DFT results

We ran r2SCAN on HSE06 geometries on a complex of substitutional Sc on the Ga site and substitutional Mn on the Ga site in wurtzite GaN (space group No. 186) (charge 0, spin 2, about Cs symmetry, nucleus: Ga with 4 N at 1.93 to 1.96 Å, 3.22 Å from the atom with the most spin, mean of 2 alike) and found that its C<sub>Q</sub>(⁶⁹Ga) is -6.91 MHz and its net spin within the atom's Voronoi cell is 0.014 electrons.